Si(100)-(2×1) with Cl-Si-Si-Cl dimers versus OH-terminated amorphous SiO2 (4.1 groups/nm²), initial uptake of B2H6 with no inhibitor, 10 Pa precursor partial pressure by transition-state theory on optB88-vdW//r2SCAN+rVV10 (no better than guessing on published processes) (remark: r2SCAN+rVV10 missed its lab check on sticking probabilities; first steps on ideal surfaces, not a film's selectivity; one patch of a glass that a learned potential made; the limits are for a further step that takes 1 s or no time; the slab has a lower form; this approach missed its lab check on selectivity) -> lower bound of the common logarithm of the Cl-terminated Si to SiO2 uptake-rate ratio at T = 400 °C -14.6, lower bound of the common logarithm of the Cl-terminated Si to SiO2 uptake-rate ratio at T = 500 °C -14.4, lower bound of the common logarithm of the Cl-terminated Si to SiO2 uptake-rate ratio at T = 600 °C -14.3, upper bound on log10 of the ratio of the uptake rate on Cl-terminated Si to that on SiO2 at 400 °C -7.8, upper bound on log10 of the ratio of the uptake rate on Cl-terminated Si to that on SiO2 at 500 °C -6.8, upper bound on log10 of the ratio of the uptake rate on Cl-terminated Si to that on SiO2 at 600 °C -5.9